DFT results

We ran MS2 on Zr2VAl3 in R-3m, #166 (-1.2% uniaxial strain along [0001]) and found that its DOS within ~0.2 eV of EF is 0.758 states/eV per atom, its degree of spin polarisation around EF is -6.45 % and its maximum atom-resolved spin moment is 1.103 μB.
When ordered Rb0.5K0.5BrF in Cmcm, #63 (+3% biaxial strain in the (100) plane) is calculated with HISS, the calculated smallest direct gap is 4.011 eV.